DFT results

transition-state theory on rev-vdW-DF2//r²SCAN+rVV10 gives H2 adsorbed on a full inhibitor layer of chlorotrimethylsilane (bound by SiMe3Cl → SiC3H9* + Cl*; 2.0 per nm²) on clean Mo(110) surface (at a gas pressure of 10 Pa, in a 1.54 nm² simulation cell) (remark: r2SCAN+rVV10 missed its lab check on layers' densities and losses) a log10 θeq of the intact molecule at 250 °C, neglecting reactions of -8.1.
transition-state theory on rev-vdW-DF2//r²SCAN+rVV10 gives H2 adsorbed on amorphous SiO2 with 4.1 OH per nm², carrying the product of O-H* + Ru(dmpd)2 → O-Ru(dmpd)* + Hdmpd (1.45 nm² cell, gas at 10 Pa) (remark: not checked against measurements; one patch of a glass that a learned potential made; the precursor's own reaction is doubtful; the slab has a lower form) a log10 θeq of the intact molecule at 250 °C, neglecting reactions of -6.3.
ωB97M-V//ωB97X-D3(BJ) gives the gas-phase dissociation AlH(NEtMe) → Al(NEtMe) + H (remark: not checked against measurements) a dissociation energy at 0 K of 1.61 eV.
r²SCAN+rVV10 predicts that a free-standing (101) film of 8 cation layers cut from polar orthorhombic (Pca21) ZrO2 (polar axis c, with 2 × (OH⁻ added on the positive face and H⁺ added on the negative face) per 37 Å² cell) (remark: not checked against measurements; it may have no barrier to the lower form; only metastable) has an average bond length of 3-fold coordinated O at the positive polar surface of 2.15 Å, an avg. Bader charge of O (CN = 3, +P surface) of -1.33 e, a d_avg(OH–cation) for 1-coordinate OH at the positive polar surface of 1.97 Å, an average Bader charge of OH coordinated to 1 cation on the positively polarized surface of -0.68 e, an average M–(μ_2-OH) bond length at the P+ surface of 2.22 Å and a mean Bader charge on OH bonded to 2 cations at the positive polar face of -0.72 e.
harmonic transition-state theory on r²SCAN+rVV10//rev-vdW-DF2 predicts that Ru(c-CH2CHCHCHCHCH)(CO)3* → Ru(CO)3* + c-CH2CHCHCHCHCH* on Ru(0001) (remark: the same calculation in rev-vdW-DF2 missed its lab check on barriers; the saddle is mainly another motion than the bond's breaking) has a log10 of the forward rate constant in s⁻¹ at 200 °C of 11.7, a log10 of the forward rate constant in s⁻¹ at 300 °C of 12.0, a log10 of the forward rate constant in s⁻¹ at 400 °C of 12.2 and a log10(k_rev/s⁻¹) at 300 °C, per site at unit coverages of 2.7.
transition-state theory on ωB97M-V//r²SCAN+rVV10 gives the reaction [C5H7O2]* + Ru(tmm)(CO)3 → [C5H7O2]Ru(tmm)(CO)2* + CO (Ru(tmm)(CO)3 = tricarbonyl(trimethylenemethane)ruthenium) at a full inhibitor layer of acetylacetone (enol) (bound by Hacac + OH* → C5H7O2* + H2O; 2.0 per nm²), less one molecule per cell, on a-TiO2 slab with 4.1 surface OH per nm² (at a gas pressure of 10 Pa, in a 1.46 nm² simulation cell) (remark: not checked against measurements; an unconfirmed saddle; one patch of a glass that a learned potential made; with estimated vibrations) a log10(k/s⁻¹) from the adsorbed state at 250 °C of -5.4.
r2SCAN meta-GGA predicts that an In atom (bonded to 6 O at 2.11 to 2.56 Å) in a-InGaZnO4 (defect-free, melt-quenched sample 5) (remark: such values missed their lab check, which had only other elements; a learned potential made the glass) has a QCC C_Q for In-115 of 141 MHz and a quadrupole asymmetry parameter η of 0.68.
rev-vdW-DF2//r²SCAN+rVV10 predicts that the etch step H(g) → H (on the site's neighbour Si), with none of the surface's bonds parted (the first reaction of H• near the Si-Si back bond of (*O)(*Si)(*SiH)SiH; O inserted in one of its back bonds) on H-terminated Si(100)-(2×1) (one H per dimer atom) (periodic slab with a lateral area of 1.18 nm²) (remark: not checked against measurements) has a ΔE_rxn from isolated reactants to product of -1.06 eV.
scalar-relativistic ωB97M-V predicts that an isolated pair of neutral Cl and Os atoms (lowest electronic state found, relative to the separate atoms) (remark: not checked against measurements) has a pair interaction energy at an interatomic distance of 0.3 Å of 7520.9 eV, a pair interaction energy at an interatomic distance of 0.35 Å of 5036.2 eV, a pair interaction energy at an interatomic distance of 0.4 Å of 3483.3 eV, a pair interaction energy at an interatomic distance of 0.45 Å of 2454.5 eV, a pair interaction energy at an interatomic distance of 0.5 Å of 1764.8 eV and a pair interaction energy at an interatomic distance of 0.6 Å of 975.2 eV.
r²SCAN+rVV10 gives the reaction N-Hf(NMe2)3* + NH3 + NH3 → N-Hf(NH2)(NMe2)2* + HNMe2 + NH3 (co-reactant's ligand exchange; following N-H* + Hf(NMe2)4 → N-Hf(NMe2)3* + HNMe2; the grafted Hf is bonded to one NH and one NH2 of the surface) on (0001) surface of β-Si3N4 covered by 6.0 NH2 and 6.0 NH per nm² (1.50 nm² slab cell) a TS bond distance H-N, shorter of the two bonds formed in the reaction of 1.17 Å, a TS bond distance H-N, longer of the two bonds formed in the reaction of 1.36 Å, a d(Hf–N) at the TS (bond formed) of 2.28 Å, a R(N-H) in the transition-state geometry, shorter of the two bonds broken of 1.24 Å, a TS bond length of the longer of the two N–H bonds that are cleaved of 1.45 Å and a transition-state interatomic distance of the Hf–N bond broken in the reaction of 2.26 Å.
transition-state theory on optB88-vdW//r²SCAN+rVV10 gives the reaction [C5H14NSi]* + SiH2I2 → I* + [C5H14NSi]SiH2I* at a full inhibitor layer of (dimethylamino)trimethylsilane (bound by SiMe3(NMe2) → SiC5H14N* + ½ H2; 2.0 per nm²) on clean W(110) surface (at a gas pressure of 10 Pa, in a 1.48 nm² simulation cell) (remark: not checked against measurements; a product has no bond to the surface, and might desorb; other bonds change too; with estimated vibrations) a log10(k_rev/s⁻¹) at 400 °C of -2.9.
r2SCAN meta-GGA gives an O atom (bonded to 1 In, 1 Ga and 2 Zn; 2.90 Å from the defect) at an O vacancy holding one H (charge +1; as H on metal; the missing O was bonded to 2 In and 1 Ga; nearest metals Ga at 1.8 Å, In at 2.2 Å, In at 2.4 Å, Ga at 3.4 Å and Zn at 3.5 Å) in amorphous phase of In-Ga-Zn-O with 3:1:2 cation stoichiometry (remark: such values missed their lab check; a learned potential made the glass) a C_Q (e²qQ/h) of ¹⁷O of -2.78 MHz and a quadrupole asymmetry parameter η of 0.67.
r2SCAN meta-GGA predicts that an SnS-type monolayer of SnSe (at -2% biaxial strain, in a form with the polar displacement turned along the zigzag axis, on the polar form's lattice) (remark: not checked against measurements) has a total energy with respect to the polar structure of 92.60 meV per 4-atom cell.
RPBE on rescaled PBEsol geometries predicts that a self-supporting film (orientation (110), thickness 1.8 nm) of Pt (Fm-3m, cubic) (13 monolayers) (remark: not checked against measurements) has an energy per atom relative to the bulk crystal at 0 K of 0.175 eV/atom and an excess energy normalized by the nominal surface area at 0 K of 1.62 J/m^2.
rev-vdW-DF2 predicts that adsorbed MoF on tetragonal MoSi2(112) (Si termination, 12.1 F/nm² preadsorbed) (simulation cell of 1.24 nm² in the surface plane) (remark: the surface itself rearranges; may include a further rebuilding of the surface) has a Bader net charge Q_ads of 0.20 e, an adsorption-induced work function change of 0.11 eV and a maximum harmonic vibrational wavenumber of the adsorbate of 648 1/cm.
DD-PBE0 on HSE06 geometries gives a P dopant on an O site (P(O)) in baddeleyite-type HfO2 (charge +2, spin 1/2, on the O site with 3 Hf at a mean 2.08 Å, about C1 symmetry, nucleus: P with 1 O at 1.69 Å and 3 Hf at 2.50 to 2.82 Å, part of the defect and with the most spin) (remark: this charge is never the stable one) a local spin population from Voronoi analysis of 0.561 electrons.
PBEsol on r²SCAN geometries predicts that an Zn atom dissolved interstitially in amorphous Al2SiO5 (charge state +1, EF at midgap, averaged over the lowest-energy site of each cell) (remark: not checked against measurements; a learned potential made the glass) has an incorporation energy with respect to bulk Zn of 1.55 eV and a solution energy with a gas-phase Zn atom as reference of -0.04 eV.
transition-state theory on optB88-vdW//r²SCAN+rVV10 (no better than guessing on published processes) gives the initial uptake of MoCl5 after the inhibitor trimethylamine (100 Pa; a layer with a one-molecule gap in each cell wherever it stays) on bare Mo(110) versus amorphous Si3N4 with 4.3 NH2 and 4.3 NH per nm² (precursor at 10 Pa) (remark: r2SCAN+rVV10 missed its lab check on sticking probabilities; first steps on ideal surfaces, not a film's selectivity; one patch of a glass that a learned potential made; the slab has a lower form; this approach missed its lab check on selectivity; uptake on Mo(110) may be too high; uptake on Si3N4 may be too high) a log10(R_Mo(110)/R_Si3N4) for uptake at 250 °C of 0.0, a log10(R_Mo(110)/R_Si3N4) for uptake at 400 °C of 0.0 and a log10(R_Mo(110)/R_Si3N4) for uptake at 550 °C of 0.4.
DD-RSH-CAM gives a Cr dopant on an Al site (Cr(Al)) in α-Al2O3 a shortest Cr–O separation, defect charge -1 of 1.98 Å, an off-center distance of the Cr dopant, charge state -1 of 0.08 Å, a shortest Cr–O separation, defect charge -2 of 2.01 Å and an off-center distance of the Cr dopant, charge state -2 of 0.49 Å.
RPBE on r²SCAN geometries gives Ru solute in Ta4N3 (I4/mmm, tetragonal) (chemically ordered phase, element-rich limits from the elemental references or spontaneous vacancies, no competing phases considered) (remark: the same calculation in r2SCAN missed its lab check) an activation energy for Ta-vacancy-mediated diffusion at equilibrium under Ta-rich conditions, referenced to the most stable site of 3.42 eV and a Q (V_Ta mechanism, equilibrium, N-rich, from the most stable site) of 3.33 eV.
ωB97X-D3(BJ) predicts that gaseous ScH2(OH) (name: dihydrido(hydroxo)scandium) has a center–ligand internuclear distance R(Sc–H) of 1.838 Å, a scandium–oxygen distance of 1.846 Å, a θ(H–Sc–H) of 121 degrees and an angle H-Sc-O of 119 degrees.
ωB97M-V//ωB97X-D3(BJ) predicts that the electron-induced heterolytic dissociation Se(CF3)2 → Se(CF3)⁻ + CF3⁺ in the gas phase (remark: not checked against measurements) has a thermodynamic threshold (T = 0 K) of 8.72 eV.